- 9R-MnBaO<sub>3</sub>, (10-11) surface plane: r²SCAN (remark: on (10−11), O next to Mn, H to Mn and O) r2SCAN TS energy for H<sub>2</sub>O dissociation relative to the gas-phase molecule and clean surface -0.85 eV
- Sc<sub>2</sub>YSbTe<sub>3</sub> (space group P2<sub>1</sub>/m), (001) surface plane: r²SCAN (remark: on (001), O next to Y, H to Te and Y, at a higher saddle than the lowest, with the bond at 1.70 Å) r2SCAN TS energy for H<sub>2</sub>O dissociation relative to the gas-phase molecule and clean surface 0.094 eV